Simulation summary

ωB97M-V//ωB97X-D3(BJ) run on gas-phase reaction between BCl3 and SiH3 yielding BCl2 and SiH3Cl by abstraction finished: enthalpy change from reactants to products at 298 K = 43.3 kJ/mol, Gibbs free energy change for the reaction at 100 °C and 1 bar = 37.9 kJ/mol, Gibbs free energy change for the reaction at 200 °C and 1 bar = 36.7 kJ/mol, Gibbs free energy change for the reaction at 300 °C and 1 bar = 35.4 kJ/mol, Gibbs free energy change for the reaction at 400 °C and 1 bar = 34.3 kJ/mol
CCSD(T)//ωB97X-D3(BJ) run on metathesis reaction WCl6(g) + SiH3N(CH3)2(g) → W(N(CH3)2)Cl5(g) + SiH3Cl(g) (remark: not checked against measurements) finished: enthalpy change from reactants to products at 298 K = -97.3 kJ/mol
r2SCAN-D4//ωB97X-D3(BJ) run on gas-phase reaction between MoCl5 and SiCl3 yielding MoCl4 and SiCl4 by abstraction (remark: the same calculation in ωB97M-V missed its lab check on transition metals' reaction enthalpies) finished: enthalpy change from reactants to products at 298 K = -241.2 kJ/mol
r2SCAN-D4//PBE0-D3(BJ) run on gas-phase reaction MoHF4 → MoF3 + HF (remark: not checked against measurements) finished: reaction enthalpy change, ΔH_rxn (298 K) = 95.8 kJ/mol
ωB97M-V//ωB97X-D3(BJ) run on gas-phase protolysis Pt(MeCp)(CH3)3 + H2O2 → Pt(MeCp)(CH3)2(OOH) + CH4 (remark: this method missed its lab check on transition metals' reaction enthalpies) finished: enthalpy change from reactants to products at 298 K = -4.0 kJ/mol, Gibbs free energy change for the reaction at 100 °C and 1 bar = 9.3 kJ/mol, Gibbs free energy change for the reaction at 200 °C and 1 bar = 12.6 kJ/mol, Gibbs free energy change for the reaction at 300 °C and 1 bar = 15.7 kJ/mol, Gibbs free energy change for the reaction at 400 °C and 1 bar = 18.9 kJ/mol
PBE0-D3(BJ) run on gas-phase reaction Hf(nBu)Cl3 → HfHCl3 + C4H8, C4H8: 1-butene (remark: not checked against measurements) finished: reaction enthalpy change, ΔH_rxn (298 K) = 142.4 kJ/mol, reaction entropy ΔS_r (298 K, 1 bar) = 161 J/(mol K)
ωB97M(2)//PBE0-D3(BJ) run on the gas-phase reaction IrF6 → IrF5 + F (remark: not checked against measurements) finished: molar enthalpy of reaction at 298 K = 296.7 kJ/mol
CCSD(T)//PBE0-D3(BJ) run on gas-phase reaction SeH2 → Se + H2 (remark: not checked against measurements) finished: reaction enthalpy change, ΔH_rxn (298 K) = 203.8 kJ/mol